Calculated properties

amorphous SiO2 surface with an OH density of 4.1 nm⁻², etch step (*O)3SiF + H2O(g) → (*O)2SiF(OH) + *OH (H2O breaking the Si-O back bond), at a site where one Si atom starts bonded to F at 1.58, O at 1.60, O at 1.61, O at 1.64 Å, 1.45 nm² cell | r2SCAN+rVV10 (remark: not checked against measurements; one patch of a glass that a learned potential made; one site of one small amorphous model; the reference surface relaxed to a lower form; the surface is metastable, as it has a lower form) | binding energy of the reactant on the surface before reaction (negative if bound) -0.70 eV | reaction energy relative to the separated reactants -1.38 eV | lowest reaction energy found among the sites, separated reactants to product -1.43 eV
Si(111):H with one H per top Si, etch step Br2(g) → Br (on a further H) + Br (on a further Si), with the surface's Si-Si and Si-H parted, which frees HBr (the first reaction of Br2 near the Si-Si back bond of (*Si)2SiBr2; once the site has reacted with 1 HBr), 1.15 nm² cell | RPBE//r2SCAN+rVV10 (remark: not checked against measurements) | binding energy of the reactant on the surface before reaction (negative if bound) 0.06 eV | reaction energy relative to the separated reactants 0.47 eV
clean silicon(001)-2×1 with its top two layers of germanium, reaction BH3(g) → BH2* + H* (dissociative adsorption) at the two atoms of one dimer (bare Ge and bare Ge), 2.36 nm² cell | RPBE//r2SCAN+rVV10 (remark: not checked against measurements) | pre-reaction adsorption energy, negative when bound -0.84 eV | reaction energy from separated reactants to product -0.80 eV
H-covered Ge(110), reaction SnCl2(g) + H* → SnHCl2* (insertion in a surface bond) at a surface Ge atom, 1.36 nm² cell | HSE06-D3(BJ)//r2SCAN+rVV10 with a ωB97M-V cluster correction (remark: not checked against measurements) | pre-reaction adsorption energy, negative when bound -0.69 eV | reaction energy from separated reactants to product -0.74 eV